First-principles data

Cs2Ni33Ge15 [P-3m1, trigonal] by r2SCAN+rVV10 (remark: the magnetic order is undecided) -> net moment 0.02 μB per atom
AuC12F23 [P1, triclinic] by rev-vdW-DF2 -> net moment 0.00 μB per atom
PdV2O6 [P-1, triclinic] by r2SCAN+U -> net moment 0.00 μB per atom
PtHg [P4/mmm, tetragonal] by r2SCAN-L -> net moment 0.00 μB per atom
AgScV2O7 [P21/c, monoclinic] by DFT-HSE06 -> net moment 0.00 μB per atom
Li12SiH16 [I-43m, cubic] by DFT-r2SCAN -> net moment 0.00 μB per atom
GdAlO3 [Ia-3] by DFT-r2SCAN (remark: the magnetic order is undecided) -> net moment 0.70 μB per atom
Ag2WSe4 [I-42m, tetragonal] by r2SCANh -> net moment 0.00 μB per atom